Task: estimate the LAK ΔSCF on r²SCAN geometries result for a Ga atom (with a share of the trapped electrons; neighbours O at 1.86, 1.86 and 1.94 Å; nearest metal Ga at 2.46 Å; 3.51 Å from the defect) at an O vacancy holding one H (charge -1; as H on metal; the missing O was bonded to 2 In and 2 Zn; nearest metals In at 2.0 Å, Zn at 2.0 Å, In at 2.5 Å, Zn at 2.8 Å and Ga at 3.6 Å) in InGaZnO4 in the amorphous state (remark: not checked against measurements; a learned potential made the glass; it may ionize in a larger cell; metals trap two of the electrons, and in HSE06 such forms are almost never as stable as charge +1; without the cell's charged background, about 0.2 eV higher per unit of positive charge).
Answer: ΔEB(Ga 2p) with respect to the pristine-film Ga average -1.12 eV